Simulation summary

| compound | symmetry | system | functional | remark | result |
|---|---|---|---|---|---|
| hexagonal gallium(III) nitride | - | B_{Ga}-N_{i} complex, charge +2, spin 1/2, about Cs symmetry, nucleus: Ga with 4 N at 1.91 to 1.94 Å, 4.05 Å from the atom with the most spin | HSE06 | - | CQ(⁶⁹Ga) 13.7 MHz; asymmetry parameter of the electric-field-gradient (EFG) tensor 0.41; spin-up minus spin-down electron count in the atom's Voronoi cell 0.003 electrons; atomic s spin population ρs (PAW sphere) 0.001 electrons; p contribution to the site's PAW-sphere spin magnetisation 0.003 electrons; d-projected spin magnetization within the atom's PAW sphere 0.001 electrons |
| indium gallium zinc oxide (InGaZnO4) | #10 | Sn_{Ga}-F_{i} complex, Ga and Zn ordered in rows, charge +1, spin 1/2, about Cs symmetry, nucleus: Ga with 4 O at 1.81 to 1.86 Å, 1.81 Å from the atom with the most spin | HSE06 | - | CQ(⁶⁹Ga) 17.3 MHz; asymmetry parameter of the electric-field-gradient (EFG) tensor 0.11; spin-up minus spin-down electron count in the atom's Voronoi cell -0.010 electrons; atomic s spin population ρs (PAW sphere) -0.004 electrons; p contribution to the site's PAW-sphere spin magnetisation -0.007 electrons; d-projected spin magnetization within the atom's PAW sphere 0.002 electrons |
| beta-gallia | - | Si_{Ga}-V_{Ga} complex, charge -1, spin 1/2, on the Ga site with 4 O at a mean 1.84 Å and the Ga site with 4 O at a mean 1.84 Å, about Cs symmetry, nucleus: Ga with 6 O at 1.91 to 2.05 Å, 2.05 Å from the atom with the most spin, mean of 2 alike | r²SCAN on HSE06 geometries | this charge is never the stable one | CQ(⁶⁹Ga) 10.5 MHz; spin-up minus spin-down electron count in the atom's Voronoi cell -0.006 electrons |